Simulation summary

| Compound | Symmetry | Functional | Energy of mixing ΔE_mix (reference states: Ge2Sb2Se5 and Ge2Bi2Se5, both in space group Cm) [meV atom⁻¹] |
|---|---|---|---|
| Ge2BiSbSe5 | No. 8 | PET-OMat-S (machine-learned potential) | 0.836 |